| compound | system | method | remark | indium 3d core-level binding energy minus its mean value in the film without defects [eV] |
|---|---|---|---|---|
| a-InGaZnO4 cooled at a rate of 270 × 10¹² K/s | In atom (with a share of the trapped electrons; neighbours O at 2.12, 2.23, 2.38 and 2.51 Å; nearest metal Zn at 2.80 Å; 2.46 Å from the defect) at interstitial H (charge -1; as a hydroxyl; nearest metals Ga at 2.4 Å, In at 2.5 Å, Zn at 2.6 Å, In at 2.7 Å and Zn at 2.7 Å) | LAK ΔSCF on r2SCAN geometries | not checked against measurements; a learned potential made the glass; it may ionize in a larger cell; metals trap two of the electrons, and in HSE06 such forms are almost never as stable as charge +1; includes a lasting rearrangement of the glass; without the cell's charged background, about 0.2 eV higher per unit of positive charge | -0.63 |
| amorphous phase of In-Ga-Zn-O with 2:1:2 cation stoichiometry | In atom (with a share of the trapped electrons; neighbours O at 2.10, 2.23, 2.36 and 2.37 Å; nearest metal Zn at 2.81 Å; 5.36 Å from the defect) at interstitial H (charge -1; as a hydroxyl; nearest metals Ga at 2.5 Å, Ga at 2.6 Å, Zn at 2.7 Å, Zn at 2.7 Å and Zn at 3.0 Å) | r2SCAN ΔSCF | not checked against measurements; a learned potential made the glass; it may ionize in a larger cell; metals trap two of the electrons, and in HSE06 such forms are almost never as stable as charge +1; includes a lasting rearrangement of the glass; without the cell's charged background, about 0.2 eV higher per unit of positive charge | -0.57 |
| amorphous In2O3 | In atom (neighbours O at 2.04, 2.11, 2.11, 2.14 and 2.17 Å; nearest metal In at 3.10 Å; 2.07 Å from the defect) at an O vacancy (charge +2; the missing O was bonded to 3 In; nearest metals In at 2.1 Å, In at 2.1 Å, In at 2.3 Å, In at 3.5 Å and In at 3.6 Å) | HSE06 ΔSCF on r2SCAN geometries | not checked against measurements; a learned potential made the glass; includes a lasting rearrangement of the glass; without the cell's charged background, about 0.2 eV higher per unit of positive charge | -0.17 |
| amorphous phase of In-Ga-Zn-O with 2:2:1 cation stoichiometry | In atom (neighbours O at 2.12, 2.15, 2.19, 2.20, 2.22 and 2.35 Å; nearest metal Zn at 2.92 Å), melt-quench model no. 3, without defects | r2SCAN ΔSCF | not checked against measurements; a learned potential made the glass | -0.26 |
| a-InZnO (In:Zn = 2:1) | In atom (with a share of the trapped electrons; neighbours O at 2.09, 2.20 and 2.33 Å; nearest metal In at 3.11 Å; 2.05 Å from the defect) at an O vacancy holding one H (charge -1; as H on metal; the missing O was bonded to 3 In; nearest metals In at 2.0 Å, In at 2.0 Å, In at 2.2 Å, In at 3.3 Å and In at 3.8 Å) | r2SCAN ΔSCF | not checked against measurements; a learned potential made the glass; the structure isn't a minimum in HSE06; it may ionize in a larger cell; metals trap two of the electrons, and in HSE06 such forms are almost never as stable as charge +1; includes a lasting rearrangement of the glass; without the cell's charged background, about 0.2 eV higher per unit of positive charge | -0.40 |
| amorphous phase of In-Ga-Zn-O with 10:1:1 cation stoichiometry | In atom (neighbours O at 2.09, 2.13, 2.15, 2.23 and 2.27 Å; H at 1.98 Å; nearest metal In at 3.12 Å; 1.98 Å from the defect) at interstitial H (charge -1; as H on metal; nearest metals In at 2.0 Å, In at 2.0 Å, In at 2.5 Å, In at 3.0 Å and Zn at 3.1 Å) | HSE06 ΔSCF on r2SCAN geometries | not checked against measurements; a learned potential made the glass; usually not the lowest form at this charge; without the cell's charged background, about 0.2 eV higher per unit of positive charge | -0.42 |
| amorphous phase of In-Ga-Zn-O with 5:1:6 cation stoichiometry | In atom (with a share of the trapped electrons; neighbours O at 2.18, 2.22, 2.24 and 2.34 Å; nearest metal Zn at 2.73 Å; 2.71 Å from the defect) at interstitial H (charge -1; as a hydroxyl; nearest metals Zn at 2.3 Å, Zn at 2.4 Å, In at 2.7 Å, In at 2.7 Å and In at 3.1 Å) | LAK ΔSCF on r2SCAN geometries | not checked against measurements; a learned potential made the glass; metals trap two of the electrons, and in HSE06 such forms are almost never as stable as charge +1; includes a lasting rearrangement of the glass; without the cell's charged background, about 0.2 eV higher per unit of positive charge | -0.13 |